DFT results

* MoOI₂(a) → MoOI(a) + I(a) on the Si-terminated (110) face of Mo₅Si₃: optB88-vdW//rev-vdW-DF2 (remark: this method puts whole depositions too far uphill) reaction energy (each species adsorbed separately) -0.17 eV
* cyclo[CH₂CH₂CH₂CHCH₂CH₂CHCH]* → cod* + H* on Rh(100), cod: 1,5-cyclooctadiene: r²SCAN+rVV10//rev-vdW-DF2 (remark: not checked against measurements) reaction energy (each species adsorbed separately) -0.32 eV
* HCOOH* → CHOH* + O* on Pt(111): r²SCAN+rVV10//rev-vdW-DF2 (remark: not checked against measurements) reaction energy (each species adsorbed separately) 0.54 eV
* elementary step *SiHBr₂ → *SiBr₂ + *H over Sc/Si-terminated ScSi(010) (lattice parameters ordered c < a < b): optB88-vdW//rev-vdW-DF2 (remark: not checked against measurements; an adsorbate has partly split) reaction energy (each species adsorbed separately) -0.35 eV
* amorphous La2O3, reaction La-O + HCl → La-Cl + H-O of one molecule with one La-O bond, lowest found in a search over such bonds: rev-vdW-DF2 on r²SCAN+rVV10 geometries (remark: the same calculation in r2SCAN+rVV10 missed its lab check on reaction energies; a learned potential made the glass; the search is unsure in glasses with a metal; the attacked bond doesn't fully break) reaction energy (from the free gas and the empty glass, negative if favourable) -2.57 eV
* amorphous-phase La₂Si₂O₇, reaction Si-O + HCl → Si-Cl + H-O of one molecule with one Si-O bond, at one 1.63 Å bond picked for a low product, with the attacked Si bonded to 4 O, and the leaving O to 1 Si and 3 La at angles of 86°, 89° and 155° to the bond: PBE0-D3(BJ) on r²SCAN+rVV10 geometries (remark: the same calculation in r2SCAN+rVV10 missed its lab check on reaction energies; a learned potential made the glass; other bonds change too; the search is unsure in glasses with a metal; the molecule falls apart with no barrier; includes a lasting rearrangement of the glass) reaction energy (from the free gas and the empty glass, negative if favourable) -0.09 eV
* N₂O* → N₂* + O* on Ru(0001) at a MeCp precoverage of 1.9 nm⁻², 1.59 nm² cell: r²SCAN+rVV10//rev-vdW-DF2 (remark: not checked against measurements) reaction energy (each species adsorbed separately) -2.89 eV
* Si₀.₅Ge₀.₅(100)-(2×1):Cl (one Cl per dimer atom), etch step (*Si)GeCl3 + *Ge-Cl → *Si + *Ge + GeCl4(g) (GeCl4 leaving, with a neighbour's Cl; once the site has reacted with 2 Cl2), at the Ge that starts bonded to Cl at 2.18, Cl at 2.18, Cl at 2.19, Cl at 2.78 and Si at 2.53 Å, whose 2.53 Å bond breaks, 1.22 nm² cell: HSE06-D3(BJ)//r²SCAN+rVV10 with a ωB97M-V cluster correction (remark: r2SCAN+rVV10 missed its lab check on desorption; includes the strain of a crowded layer; may include the relief of strain in an etched pit; one random arrangement of the alloy) reaction energy (to the separated products) -0.23 eV, desorption energy of the gaseous product 0.31 eV